First-principles data

- RbIn2 (Imma): r²SCAN mean atomic volume 34 A^3/atom